Calculated properties

crystal	case	functional	remark	nuclear quadrupole coupling constant C_Q of ¹⁷O [MHz]
a-InGaZnO4 obtained at a quenching rate of 3 K ps⁻¹	O atom (bonded to 1 In, 2 Ga and 1 Zn; 2.91 Å from the defect) at interstitial H (charge -1; as H on metal; nearest metals Zn at 1.8 Å, Zn at 2.0 Å, Ga at 2.0 Å, Ga at 2.8 Å and Zn at 3.1 Å)	HSE06 on r2SCAN geometries	such values missed their lab check; a learned potential made the glass; usually not the lowest form at this charge	3.53